Calculated properties

| formula | symmetry | case | functional | remark | result |
|---|---|---|---|---|---|
| h-BN | P63/mmc | interstitial H, at the measured lattice, charge 0, spin 1/2, about C3v symmetry, nucleus: B with 3 N at 1.44 to 1.45 Å, 2.94 Å from the atom with the most spin, mean of 6 alike | HSE06 | this charge is never the stable one | ¹¹B quadrupolar coupling constant C_Q 3.67 MHz; nuclear quadrupole coupling asymmetry η 0.03; spin-up minus spin-down electron count in the atom's Voronoi cell 0.005 electrons; s-projected spin magnetization within the atom's PAW sphere -0.001 electrons |
| wurtzite GaN | P63mc | B on Ga's site next to B on Ga's site, charge +1, spin 1/2, about C1 symmetry, nucleus: B with 4 N at 1.60 to 1.66 Å, part of the defect, 1.6 Å from the atom with the most spin | r²SCAN on HSE06 geometries | - | ¹¹B quadrupolar coupling constant C_Q -0.28 MHz; spin-up minus spin-down electron count in the atom's Voronoi cell -0.016 electrons |
| 3C-SiC | - | substitutional B impurity at the C site (B_C), 3C polytype, charge 0, spin 1/2, about C1 symmetry, nucleus: B with 4 Si at 1.92 to 2.02 Å, part of the defect and with the most spin | HSE06 | - | ¹¹B quadrupolar coupling constant C_Q 2.27 MHz; nuclear quadrupole coupling asymmetry η 0.04; spin-up minus spin-down electron count in the atom's Voronoi cell 0.332 electrons; s-projected spin magnetization within the atom's PAW sphere 0.009 electrons; integrated p spin density inside the atomic PAW sphere 0.189 electrons |